Simulation summary

SiH3(NMe2) adsorbed on Si(100)-(2×1), with one F on each dimer atom, 0.85 intact molecules per nm² by r2SCAN+rVV10 (remark: not checked against measurements; at best metastable, as a reacted form is lower in r2SCAN+rVV10) → Ead (negative values indicate attraction to the surface) -0.50 eV
NH₃ on AlN(10-10) capped by one F per surface Al and one H per surface N, 1.08 intact molecules per nm² by rev-vdW-DF2//r2SCAN+rVV10 (remark: not checked against measurements) → Ead (negative values indicate attraction to the surface) -0.61 eV
Σ9 (7 7 10)/(-1 -1 14)[1-10] asymmetric tilt grain boundary in bcc Mo by r2SCAN + Landauer transport (remark: this method missed its lab check; may not be converged) → areal resistance 1.18 fΩ m², average electron reflection coefficient, incident from the (7 7 10) grain 58.4 %, average electron reflection coefficient, incident from the (-1 -1 14) grain 59.4 %, specific Landauer conductance (per unit area) 0.5011 ×10¹⁵ S/m²
O vacancy binding two H atoms in amorphous In-Ga-Zn-O (In:Ga:Zn = 5:1:3), average over sites by HSE06 + transition-state theory with r2SCAN prefactors (remark: a learned potential made the glass; not checked against measurements) → log10 of the hop rate (s⁻¹) for the lowest-barrier H jump between metal atoms, charge state 0, 100 °C 2.3, log10 of the hop rate (s⁻¹) for the lowest-barrier H jump between metal atoms, charge state 0, 250 °C 5.5, log10 of the hop rate (s⁻¹) for the lowest-barrier H jump between metal atoms, charge state 0, 400 °C 7.3
bare TiN(100), F atom (bonded to Ti of the surface) of the adsorbed product of the step MoF6 → MoF5* + F*, coverage 0.86 per nm² by r2SCAN ΔSCF on r2SCAN+rVV10 geometries (remark: not checked against measurements; the program warned about the relaxation's electronic state; may be in another magnetic state; the product may have lower forms) → F 1s binding-energy shift excluding final-state relaxation, relative to F bound to Mo in gaseous MoF₆ and aligned to the vacuum level by adding the adsorbate-free work function -4.16 eV
fourth transition state in the aqueous cleavage of the Si-Ge bond of Si(OSiH3)2(GeH3)-GeH3 (a cluster model of SiGe under its native oxide) by F⁻, 3 further explicit waters, etchant at 1 mol/L, associative path; at this point: H transfer by B3LYP-D4/C-PCM → Si–Ge distance to the leaving group 4.190 Å, abs(ν_imag) 1119 1/cm
cyclo[CH(Si)CHCHCHCH]* on Co/Si-terminated CoSi(100) by rev-vdW-DF2 → net charge of the adsorbed species by Bader analysis -0.49 e, work function change upon adsorption at one adsorbate per 1.17 nm² -0.53 eV, ω_max of the adsorbate (harmonic) 3092 1/cm
monoclinic ZrO₂(010) sandwiched between TiN(001) electrodes with an excess of 5.5 O atoms/nm², Ti atom (bonded to 5 N at 1.96 to 2.16 Å and 1 O at 2.16 Å; bonded to the added O; 2.2 Å into the electrode from the electrode's outer plane) at O on N's site (4.3 Å into the electrode from the electrode's outer plane) in a stack by LAK ΔSCF on r2SCAN geometries (remark: atoms' shifts narrowly missed their lab check; one small model of the interface) → Ti 2p core-level shift relative to the same atom in the defect-free structure 0.11 eV
gaseous Zr(O)H2, name: dihydridooxozirconium by ωB97M-V without VV10//ωB97X-D3(BJ) → electric dipole moment 5.13 D
rocksalt MgO with 2 Mg replaced by Be in a supercell of 16 formula units, (111) thin film with +2% in-plane biaxial strain, single quasirandom configuration, P1 space group by r2SCAN+rVV10 (remark: not checked against measurements) → strain energy referenced to the fully relaxed, stress-free cell 15.8 meV per formula unit, in-plane stress (σxx + σyy)/2 (tensile positive) 6.7 GPa
(100)-oriented Rh₂Si surface (Pnma), outer planes as cut: Rh/Rh/Rh/Rh at depths of 0.0/0.7/1.0/1.7 Å, axes: 5.5 × 3.9 × 7.4 Å by optB88-vdW//rev-vdW-DF2 (remark: not checked against measurements) → workfunction 4.67 eV
Hf(MeCp)2Me(OMe) adsorbed on amorphous SiO2 with 4.1 F per nm², 0.69 intact molecules per nm² by RPBE-D3//r2SCAN+rVV10 (remark: not checked against measurements; partly dissociated, with a bond stretched by over 18%; one small patch, and a learned potential made the glass; the surface is metastable, as it has a lower form) → Ead (negative values indicate attraction to the surface) -0.46 eV
the gas-phase ion-pair formation e⁻ + Mo(EtCp)(CO)2(NO) → Mo(CO)2(NO)⁺ + EtCp⁻ + e⁻ by r2SCAN-D4//ωB97X-D3(BJ) (remark: not checked against measurements) → 0 K thermochemical threshold energy 10.12 eV
reaction NiCp2* → Ni(cyclo[CCHCHCHCH])(Cp)* + H* on Ni/Si-terminated NiSi(111) precovered with 1.3 (Cp) per nm², 1.54 nm² surface supercell by rev-vdW-DF2 (remark: this method missed its lab check on clean surfaces' barriers) → activation energy (Ea) relative to the adsorbed reactant state 0.84 eV, transition-state energy relative to that on the clean surface, both referenced to the gas phase 0.24 eV
InGaZnO₄ (amorphous), Ga atom (bonded to 4 O; 3.24 Å from the defect) at an O vacancy holding one H (charge -1; as H on metal; the missing O was bonded to 2 Ga and 1 Zn; nearest metals Zn at 1.6 Å, Ga at 1.8 Å, Ga at 1.9 Å, Zn at 3.2 Å and In at 3.3 Å) by LAK on r2SCAN geometries (remark: such values missed their lab check; a learned potential made the glass; it may ionize in a larger cell; metals trap two of the electrons, and in HSE06 such forms are almost never as stable as charge +1) → quadrupole interaction constant C_Q of the ⁷¹Ga nucleus 20.0 MHz
Si0.5Ge0.5(100)-(2×1), with one H on each dimer atom, etch step H(g) → H (on the site's own Si), with the surface's Ge-Si parted (the first reaction of H• near the Si-Ge dimer bond of (*Ge)(*GeH)(*Si)SiH), at a site where one Si atom starts bonded to H at 1.49, Si at 2.36, Ge at 2.40, Ge at 2.45 Å, 1.22 nm² cell by HSE06-D3(BJ)//r2SCAN+rVV10 (remark: not checked against measurements; one random arrangement of the alloy) → energy of reaction, separated reactants to product -1.02 eV
the aqueous cleavage of the Hf-N bond of Hf(OH)3-NH2 (a cluster model of the oxidised surface of a nitride of Hf) by HCl, 3 further explicit waters, etchant at 1 mol/L, its parts already together, a path on which the metal first binds the new group by ωB97M-V/SMD//B3LYP-D4 (remark: this method missed its lab check; the change with temperature is unreliable; the metal has fewer neighbors than in many solids, so may react far more easily than its film; the metal may hold too few waters; ωB97M-V's barriers on metals are below measured ones) → maximum Gibbs energy rise from the reactants or any minimum to a later transition state at 80 °C 65.3 kJ/mol, base-10 logarithm of the per-bond Eyring rate in s⁻¹ at 80 °C and a pre-associated etchant concentration of 1 mol L⁻¹ 3.2
amorphous HfO₂ surface bearing 6.7 OH groups per nm², reaction O-H* + MoCl5 → O-MoCl4* + HCl at a full inhibitor layer of butylphosphonic acid (bound by BuPO3H2 + OH* → PC4H10O3* + H2O; 3.3 per nm²), lateral cell area 1.19 nm², under 10 Pa of gas by transition-state theory on rev-vdW-DF2//r2SCAN+rVV10 (remark: not checked against measurements; a higher saddle may lie on the way; an unconfirmed saddle; one patch of a glass that a learned potential made; the separated products may be too high; with estimated vibrations) → log10 of the net turnover frequency in s⁻¹ at 250 °C, neglecting competing reactions -5.9, log10 of the net turnover frequency in s⁻¹ at 400 °C, neglecting competing reactions -4.8, log10 of the net turnover frequency in s⁻¹ at 550 °C, neglecting competing reactions -4.1
the reactant complex of the gas-phase abstraction Ir(acac)(cod) + OH → Ir(cyclo[CH2CH2CHCHCH2CHCHCH])(acac) + H2O, doublet; acac: acetylacetonate, cod: 1,5-cyclooctadiene by ωB97X-D3(BJ) → ΔS(298 K, 1 bar) relative to separated reactants -141.4 J/(mol K), Ir···O separation in the additional bonding contact between the reactants 2.08 Å, Ir-O MBO (additional reactant–reactant bond) 0.84, Hirshfeld fragment charge (first reactant) 0.28 e, net unpaired spin population on the atoms from the first reactant 0.79
one Zn atom on an otherwise adsorbate-free monoclinic ZrO₂(-111) slab by transition-state theory on rev-vdW-DF2 with r2SCAN+rVV10's prefactor (remark: the same calculation in r2SCAN+rVV10 missed its lab check on barriers; the prefactor is assumed, and may be tenfold off; only a scale, as the barrier is under 3 kT) → hopping rate per path in the second easiest direction at 250 °C 1.9e+12 s⁻¹, hopping rate per path in the second easiest direction at 400 °C 3.2e+12 s⁻¹
B-doped wurtzite GaN with B on 2.08% of cation sites, σ = 0, Ga₄₇BN₄₈ SQS (one configuration), homogeneous P reversal, wurtzite → h-BN-like → inverted wurtzite by r²SCAN → c-axis spontaneous polarization, half the polarization change on switching 134.7 μC/cm²
the gas-phase dissociation SiOF(OH)⁻ → SiOF⁻ + OH by ωB97M-V//ωB97X-D3(BJ) (remark: not checked against measurements) → D(0 K) 3.30 eV
TiN(001)–amorphous Al₂O₃–TiN(001) junction, Al atom (bonded to 5 O at 1.76 to 2.13 Å; 4.0 Å into the amorphous Al2O3 from the electrode's outer plane) in a stack by PBEsol ΔSCF on r2SCAN geometries (remark: atoms' shifts narrowly missed their lab check; one small model of the interface; the stack has a lower, rebuilt form; the oxide's binding energies are probably too high) → EB(Al 2p) relative to EF, calibrated to one measured peak 75.81 eV
Ga₂O₃ (amorphous), O atom (bonded to 3 Ga; 2.90 Å from the defect) at an O vacancy holding one H (charge -1; as H on metal; the missing O was bonded to 3 Ga; nearest metals Ga at 1.7 Å, Ga at 1.9 Å, Ga at 2.2 Å, Ga at 2.7 Å and Ga at 3.2 Å) by r²SCAN (remark: not checked against measurements; a learned potential made the glass; metals trap two of the electrons, and in HSE06 such forms are almost never as stable as charge +1; without the cell's charged background, about 0.2 eV higher per unit of positive charge; with the core hole its sign may differ) → initial-state oxygen 1s core-electron binding energy minus its mean value in the film without defects 0.36 eV, ΔEB(O 1s, initial state) with respect to the same site in the defect-free cell -0.18 eV
N(CH₃)₂ ligand loss from adsorbed Al(N(CH₃)₂)(acac) giving surface-bound Al(acac) and N(CH₃)₂ species on NiAl(110) (Al/Ni-terminated), acac: acetylacetonate by optB88-vdW//rev-vdW-DF2 (remark: the same calculation in rev-vdW-DF2 missed its lab check) → activation energy (Ea) relative to the adsorbed reactant state 1.24 eV
a-In–Ga–Zn–O with cation ratio In:Ga:Zn = 5:1:6, Zn atom (bonded to 5 O at 1.99 to 2.10 Å), defect-free quenched configuration #3 by HSE06 on r2SCAN geometries (remark: such values missed their lab check; a learned potential made the glass) → ⁶⁷Zn quadrupolar coupling constant C_Q 23.0 MHz
isolated neutral In–Ir diatomic system, lowest state found, referenced to the free atoms by scalar-relativistic r2SCAN (remark: not checked against measurements; lacks spin-orbit coupling, which matters here) → interaction potential at an internuclear distance of 1.1 Å 187.3 eV, interaction potential at an internuclear distance of 1.2 Å 120.7 eV, interaction potential at an internuclear distance of 1.3 Å 77.66 eV, interaction potential at an internuclear distance of 1.4 Å 49.72 eV, interaction potential at an internuclear distance of 1.5 Å 31.52 eV, interaction potential at an internuclear distance of 1.6 Å 19.63 eV
gaseous Ti(GeH3)Cl3, name: trichloro(germyl)titanium by ωB97M-V//ωB97X-D3(BJ) (remark: not checked against measurements) → VIE 9.65 eV, IP_ad (cation rearranges during geometry optimization) 7.90 eV, VEA 2.31 eV, electron affinity (adiabatic) 2.93 eV, VDE of the anion 3.34 eV
isolated neutral Ca–La diatomic system, interaction energy as a fraction of the bare internuclear repulsion, lowest state identified by scalar-relativistic r2SCAN (remark: not checked against measurements; r2SCAN's free La atom has a configuration that isn't the lowest in CCSD(T)) → ratio of the interatomic potential to the unscreened nuclear Coulomb repulsion at 2.8 Å -0.000107
tetragonal ZrO₂ (P42/nmc) with cation sites 3.12% occupied by Sn and O sites 3.12% vacant, uncompensated, zero external stress, random alloy modelled by one Zr₃₁SnO₆₂ SQS by r²SCAN (remark: the same calculation in r2SCAN+rVV10 missed its lab check) → E − E_Pca2_1 7.0 meV per formula unit
SnF₂(OH)⁻ + F dissociation channel of electron attachment to an isolated SnF₃(OH) molecule by r2SCAN-D4//ωB97X-D3(BJ) (remark: not checked against measurements) → 0 K thermochemical threshold energy 0.96 eV
SiGe (F-43m) with In on 3.12% of the Si sites (7.3×10²⁰ cm⁻³), ordered alloy, periodic array of neutral dopants, at the undoped r2SCAN lattice, no spin-orbit coupling by HSE06 on r2SCAN geometries (remark: not checked against measurements) → energy shift upon doping of the lowest component of the split valence band maximum -0.794 eV, weight of the lowest split VBM level in the spectral function 10 %, doping shift ΔEv of the second-lowest-energy component of the split VB edge 0.189 eV, Bloch spectral weight of the second level of the split VBM in order of increasing energy 89 %